Q: What does r²SCAN give for monoclinic Cu3AgAl2 (C2/c, no. 15)?
A: The mean atomic volume is 13.4 A^3/atom.

Q: What does r²SCAN give for rhombohedral Mg3(BO3)2 (R-3c, no. 167)?
A: The distance to the convex hull is 172 meV/atom, the atomization energy per atom is 5.85 eV atom⁻¹ and the density is 3.12 g/cm^3.
Experimentally, Mg3(BO3)2 (kotoite, Pnnm) has a density of 3.1 g/cm³ (measured specific gravity).

Task: estimate the r2SCAN+rVV10 result for rhombohedral PbPtCl6 (R-3m, no. 166).
Answer: in-plane (ab) hole effective mass 15 m_e and hole effective mass along the c axis 1.2 m_e

Task: estimate the r²SCAN result for CsTiF5 (Immm).
Answer: mean atomic volume 21.9 A^3/atom